Simulation summary

LaNiZn11 (C2/m) by r2SCAN => interband ε2 (0.5 eV) 105, interband ε2 (0.75 eV) 63, interband ε2 (1 eV) 42, interband ε2 (1.25 eV) 36, interband ε2 (1.5 eV) 27, interband ε2 (2 eV) 29
Co2AuSn4 (R-3m) by r2SCAN => interband ε2 (0.5 eV) 41, interband ε2 (0.75 eV) 26, interband ε2 (1 eV) 24, interband ε2 (1.25 eV) 21, interband ε2 (1.5 eV) 21, interband ε2 (2 eV) 21
Pd5GeAs (P4/mmm) by r2SCAN => interband ε2 (3 eV) 12, interband ε2 (5 eV) 6.9
Y3Pd3Ga8 (C2/m) by r2SCAN => interband ε2 (3 eV) 15, interband ε2 (5 eV) 8.2
AgSb2As (P4mm) by r2SCAN => interband ε2 (0.5 eV) 210, interband ε2 (0.75 eV) 125, interband ε2 (1 eV) 56, interband ε2 (1.25 eV) 33, interband ε2 (1.5 eV) 23, interband ε2 (2 eV) 20
La2Ag3ZnSn4 (P-4m2) by r2SCAN => interband ε2 (0.5 eV) 29, interband ε2 (0.75 eV) 32, interband ε2 (1 eV) 23, interband ε2 (1.25 eV) 26, interband ε2 (1.5 eV) 25, interband ε2 (2 eV) 23
Ba3Zn11 (Immm) by r2SCAN => interband ε2 (0.5 eV) 76, interband ε2 (0.75 eV) 45, interband ε2 (1 eV) 33, interband ε2 (1.25 eV) 22, interband ε2 (1.5 eV) 20, interband ε2 (2 eV) 17
La3Zn3Al8 (Immm) by r2SCAN => interband ε2 (0.5 eV) 71, interband ε2 (0.75 eV) 50, interband ε2 (1 eV) 45, interband ε2 (1.25 eV) 41, interband ε2 (1.5 eV) 33, interband ε2 (2 eV) 30